Calculated properties

Q: What does HSE06 hybrid DFT give for tetragonal Ba₁₀LaEu (I4/mmm)?
A: The total magnetic moment per atom is 0.54 μB per atom.

Task: estimate the r2SCAN meta-GGA result for orthorhombic ordered Cd₀.₂Hg₀.₈Se (Imm2).
Answer: volumetric mass density 7.392 g/cm3, nearest-neighbor distance averaged over all atoms 2.668 angstrom, a 4.373 angstrom, cell length b 21.83 angstrom, c 6.163 angstrom and ⟨d⟩ from the Se site to its 4 NNs 2.673 angstrom

Task: estimate the DFT (PBEsol) result for rhombohedral NaSbTe₂ (R3̄m).
Answer: volume per atom 30.9 Å³ per atom

Q: What does HSE06 hybrid DFT give for trigonal CaAg₂Te₂ (P3̄m1) (lattice parameters set to SrAg₂Te₂ values)?
A: The nearest-neighbor distance averaged over all atoms is 2.982 angstrom and the ⟨d⟩ from the Ca site to its 6 NNs is 3.273 angstrom.

Task: estimate the DFT (PBEsol) result for monoclinic Mg₆SSe₂Te₃ (Pm).
Answer: orientationally averaged electronic relative permittivity ε_r,∞ 5.232 and directionally averaged long-wavelength refractive index 2.287

Task: estimate the HSE06+D3(BJ) result for orthorhombic CCl₂F₂ (Fdd2).
Answer: volume per atom 20.6 Å³ per atom

Q: What does r²SCAN+SOC give for trigonal HfTiVN₃ (P3m1)?
A: The volume per atom is 10.0 Å³ per atom.

Q: What does DFT-LDA give for trigonal HfZrS₂Te₂ (P3̄m1)?
A: The bulk elastic modulus is 41 GPa.

Task: estimate the r2SCAN meta-GGA result for WO3 (Pbcn) (-1% uniaxial strain along [100]).
Answer: frequency of the lowest Γ-point optical mode (negative values denote imaginary frequencies) -31.32 cm⁻¹

Task: estimate the r²SCAN+SOC result for tetragonal Hf₄RhAg (P4/mmm).
Answer: electronic DOS in a window of about ±0.2 eV centered on the Fermi energy 0.517 states/eV per atom

Task: estimate the HSE06 hybrid DFT result for tetragonal PtZnC₄N₄ (P4₂/mcm).
Answer: computed electronic band gap 5.52 eV

Task: estimate the r2SCAN meta-GGA result for LuCuCd (P63/mmc).
Answer: volume per atom 19.9 Å³ per atom

Q: What does HISS give for rhombohedral TaNbCuAl₃ (R3m)?
A: The computed electronic band gap is 0.00 eV.

Q: What does DFT (PBEsol) give for monoclinic ordered AlSe₀.₅S₀.₅ (P2/m)?
A: The G_VRH is 13.94 GPa, the aggregate Young's modulus Y (VRH) is 36.21 GPa, the Voigt-Reuss-Hill Poisson ratio ν_VRH is 0.299, the polycrystalline longitudinal elastic wave velocity v_l is 4.167 km/s and the v_t (polycrystal) is 2.231 km/s.

Q: What does r2SCAN meta-GGA give for Cu5Ag3 (Amm2)?
A: The E_f is 0.13 eV per atom.

Q: What does r2SCAN meta-GGA give for monoclinic NbWCN (Pm) (remark: doubtful)?
A: The EPC constant λ is 0.108 and the electron mean free path λ (300 K) is 25.84 nm.